DFT results

monoclinic HfO2 [P21/c], substitutional iridium impurity at the hafnium site, spin-polarized, total moment 1 μB at charge state -4 and 0 μB at charge state -5, not the lowest-energy structure but a metastable one at charge state -4 | HSE06 (remark: it has rearranged away from the named sites; one charge is never the lowest (negative U); the host also self-traps holes; such energies were too low in their lab check) | classical (Franck-Condon) emission energy for radiative hole capture at charge -5 3.37 eV | vertical valence-band-to-defect transition energy, initial charge -4 5.59 eV
AlN (aluminum nitride), interstitial carbon, spin magnetic moments of 1 and 2 μB in charge states +1 and 0, respectively | HSE06 (remark: the spin is unsure; such energies were too low in their lab check) | vertical transition energy for radiative electron capture, initial charge state +1 1.75 eV | vertical photoionisation energy for electron release from charge state 0 3.90 eV | classical (Franck-Condon) emission energy for radiative hole capture at charge 0 1.70 eV | vertical valence-band-to-defect transition energy, initial charge +1 3.84 eV
Ge, substitutional selenium impurity, spin magnetic moments of 0 and 1 μB in charge states +2 and +1, respectively | r2SCAN (remark: such energies were too low in their lab check) | vertical transition energy for radiative electron capture, initial charge state +2 0.38 eV | vertical photoionisation energy for electron release from charge state +1 0.42 eV | vertical valence-band-to-defect transition energy, initial charge +2 0.06 eV
α-quartz O2Si, hydrogen-carbon pair (H_i–C_O), spin magnetic moments of 1 and 0 μB in charge states 0 and -1, respectively | HISS (remark: such values missed their lab check) | vertical transition energy for radiative electron capture, initial charge state 0 1.78 eV | vertical photoionisation energy for electron release from charge state -1 4.19 eV | classical (Franck-Condon) emission energy for radiative hole capture at charge -1 4.78 eV | vertical valence-band-to-defect transition energy, initial charge 0 7.19 eV
alpha-Al2O3 [R-3c], Fe on Al's site, net spin 2 μB at charge +1 and 3 μB at charge 0, in a metastable form at charge 0 | HSE06 (remark: a lower electronic state was found; such energies were too low in their lab check) | vertical transition energy for radiative electron capture, initial charge state +1 4.65 eV | vertical photoionisation energy for electron release from charge state 0 7.30 eV | classical (Franck-Condon) emission energy for radiative hole capture at charge 0 0.81 eV | vertical valence-band-to-defect transition energy, initial charge +1 3.46 eV
cubic In2O3, substitutional phosphorus impurity at the oxygen site, spin magnetic moments of 1 and 0 μB in charge states +2 and +1, respectively | HSE06 (remark: it has rearranged away from the named sites; one charge is never the lowest (negative U); the host also self-traps holes; such energies were too low in their lab check) | classical (Franck-Condon) emission energy for radiative hole capture at charge +1 0.74 eV | vertical valence-band-to-defect transition energy, initial charge +2 2.39 eV
β-Ga2O3 [C2/m], Tc on Ga's site, on the Ga site with 4 O neighbours at a mean 1.84 Å, net spin 1 μB at charge +3 and 2 μB at charge +2, in a metastable form at charge +2 | HISS (remark: such values missed their lab check) | vertical transition energy for radiative electron capture, initial charge state +3 2.80 eV | vertical photoionisation energy for electron release from charge state +2 5.25 eV
GaN (gallium nitride), substitutional platinum impurity at the gallium site, spin magnetic moments of 2 and 3 μB in charge states +1 and 0, respectively | HISS (remark: such values missed their lab check) | vertical transition energy for radiative electron capture, initial charge state +1 2.23 eV | vertical photoionisation energy for electron release from charge state 0 3.47 eV | classical (Franck-Condon) emission energy for radiative hole capture at charge 0 0.59 eV | vertical valence-band-to-defect transition energy, initial charge +1 1.82 eV
cubic diamond (C), substitutional mercury impurity, spin magnetic moments of 3 and 2 μB in charge states +1 and 0, respectively | HSE06 (remark: the spin is unsure; such energies were too low in their lab check) | vertical transition energy for radiative electron capture, initial charge state +1 3.45 eV | vertical photoionisation energy for electron release from charge state 0 3.73 eV | classical (Franck-Condon) emission energy for radiative hole capture at charge 0 1.56 eV | vertical valence-band-to-defect transition energy, initial charge +1 1.85 eV
4H-CSi, interstitial rhodium, spin-polarized, total moment 2 μB at charge state +1 and 1 μB at charge state 0, not the lowest-energy structure but a metastable one at charge state 0 | r2SCAN (remark: the spin is unsure; such energies were too low in their lab check) | vertical transition energy for radiative electron capture, initial charge state +1 0.41 eV | vertical photoionisation energy for electron release from charge state 0 2.31 eV | classical (Franck-Condon) emission energy for radiative hole capture at charge 0 0.30 eV | vertical valence-band-to-defect transition energy, initial charge +1 2.20 eV
β-Si3N4 [P63/m], interstitial Ti, net spin 2 μB at charge 0 and 1 μB at charge -1, in a metastable form at charge -1 | DD-r2SCAN (remark: one charge is never the lowest (negative U); such values missed their lab check) | vertical transition energy for radiative electron capture, initial charge state 0 0.06 eV | vertical photoionisation energy for electron release from charge state -1 1.32 eV | classical (Franck-Condon) emission energy for radiative hole capture at charge -1 5.64 eV | vertical valence-band-to-defect transition energy, initial charge 0 6.89 eV
HfZrO4 (hafnium zirconium oxide) [Pc], substitutional manganese impurity at the hafnium site, spin magnetic moments of 4 and 5 μB in charge states -1 and -2, respectively | r2SCAN (remark: such energies were too low in their lab check) | vertical transition energy for radiative electron capture, initial charge state -1 0.81 eV | vertical photoionisation energy for electron release from charge state -2 3.33 eV